r2SCAN run on V2Cr3Si in P3m1, #156 finished: maximum local moment m_max = 2.22 Bohr magnetons, magnetization = 0.40 T, absolute value of the spin polarization at EF = 39 %
PBEsol+DMFT at 600 K with a fixed double counting run on Fe5SiB2 in I4/mcm, #140 finished: DMFT magnetic-ion character of the band-edge states (lesser of the two edge values, 0 if there is no gap or a broad band defines it) = 0.00 %
r2SCAN run on Mn4PbAs2 in R-3m, #166 finished: shear elastic modulus = 19 GPa, Young's modulus = 51 GPa
rev-vdW-DF2 run on S in P4/n, #85 finished: calculated Eg (direct) = 2.25 eV
r²SCAN+U run on Fe8Ti3O18 in Cm, #8 finished: maximum local moment m_max = 3.92 Bohr magnetons, magnetization = 0.00 T, energy gain of the FM state over the most stable alternative spin configuration = -195 meV per magnetic atom
a learned potential, at 300 K with vibrations, on a structure that the potential relaxed and DFT didn't run on Hf2Si in I4/mcm finished: MLIP atomic volume at 300 K with phonon contributions = 18.70 A^3/atom
a learned potential, harmonic, on a structure that the potential relaxed and DFT didn't run on InGeSb in P3, #143 finished: lowest Γ-point optical phonon frequency from a machine-learned potential (negative if imaginary) = 14 cm^-1, ω_max(Γ) (MLIP, no LO-TO splitting) = 299 cm^-1, lowest phonon frequency at cell-doubling wavevectors from a machine-learning potential (negative if imaginary) = 8 cm^-1, frequency of the most unstable phonon mode with a machine-learned interatomic potential (negative, or 0 if all modes are stable) = 0 cm^-1, highest phonon frequency from a machine-learned interatomic potential = 300 cm^-1, average vibrational frequency calculated with a machine-learned force field = 142 cm^-1
r²SCAN+U run on Ca4TiO5 in C2/m, #12 finished: calculated Eg (direct) = 1.40 eV
r2SCAN run on LiLaO2 in P4/mmm, #123 finished: D_calc = 5.73 g cm⁻³, E_compound − E_competing phases = 138 meV/atom, cohesive energy = 5.70 eV per atom
r2SCAN run on TmY3Se3S3 in I213, #199 finished: ΔHf = -2.3 eV per atom
r2SCAN run on TiCrB4 in R-3m, #166 finished: total magnetic moment per atom = 0.0 μB per atom
r2SCAN run on ScIn3O6 in P1, #1 finished: total magnetic moment per atom = 0.0 μB per atom
r²SCAN+rVV10 run on Sb2Po2Te in P-3m1, #164 finished: total magnetic moment per atom = 0.0 μB per atom
r²SCAN+U run on Mn2MoF7 in P21, #4 finished: D_calc = 3.98 g cm⁻³, E_compound − E_competing phases = 52 meV/atom
r²SCAN+rVV10 run on ScSn2Bi3 in P3m1, #156 finished: D_calc = 7.79 g cm⁻³, E_compound − E_competing phases = 42 meV/atom, cohesive energy = 3.38 eV per atom, total density of states (TDOS) at EF = 0.13 per eV per atom
r²SCAN+U run on Cr2Ti3SiO10 in C2 finished: maximum altermagnetic splitting ΔE_max = 0.39 eV, avg. altermagnetic splitting ΔE_avg = 0.126 eV, energy of the lowest non-altermagnetic order relative to the lowest altermagnetic order = 4.3 meV per magnetic atom
r²SCAN+U run on V2SiO4 in Pnma, #62 finished: cell volume per atom = 11 A^3/atom
r2SCAN run on K4AgTeS2 in C2 finished: ΔHf = -1.0 eV per atom
r²SCAN+rVV10 run on AgMn2AlTe4 in C2, (11-3) surface (remark: may be polar) finished: γ_surf = 0.5 J/m^2
r²SCAN+U run on CoGa2O5 in R-3m, #166 finished: D_calc = 5.32 g cm⁻³, E_compound − E_competing phases = 211 meV/atom
r²SCAN+rVV10 run on CuTaF8 in C2221, #20 finished: total magnetic moment per atom = 0.0 μB per atom
PBEsol run on A15 V3Al (remark: the magnetic order is undecided) finished: maximum local moment m_max = 0.13 Bohr magnetons, magnetization = 0.13 T, absolute value of the spin polarization at EF = 17 %, energy gain of the FM state over the most stable alternative spin configuration = 1 meV per magnetic atom
r2SCAN run on Y3ThFe6Rh2Ge8 in Cm, #8 finished: cell volume per atom = 17 A^3/atom
r²SCAN+U run on CuNOF4 in Cc, #9 finished: total magnetic moment per atom = 0.0 μB per atom
r2SCAN run on LiInPo2 in P-4m2, #115 finished: cell volume per atom = 36 A^3/atom
r2SCAN run on ZrFe4Al8 in I4/mmm, #139 finished: shear elastic modulus = 95 GPa, Young's modulus = 228 GPa
r2SCAN run on Ca2Ru2O7 in Fd-3m, (111) surface (remark: may be polar) finished: γ_surf = 1.2 J/m^2
r2SCAN run on InB in P-3m1, #164 finished: D_calc = 5.97 g cm⁻³, cohesive energy = 4.21 eV per atom, total density of states (TDOS) at EF = 0.23 per eV per atom
HSE06 run on Hf2ON2 in Immm, #71 finished: ΔHf = -2.2 eV per atom
r2SCAN run on CrNb6O4 in I4mm finished: total magnetic moment per atom = 0.0 μB per atom
r2SCAN run on AlTiN in P63/mmc, #194 finished: D_calc = 4.31 g cm⁻³, E_compound − E_competing phases = 229 meV/atom, cohesive energy = 5.54 eV per atom, total density of states (TDOS) at EF = 0.52 per eV per atom
r²SCAN+rVV10 run on Co2FeSe3 in R-3c, #167 (remark: the magnetic order is undecided) finished: maximum local moment m_max = 3.35 Bohr magnetons, magnetization = 0.00 T, absolute value of the spin polarization at EF = 0.00 %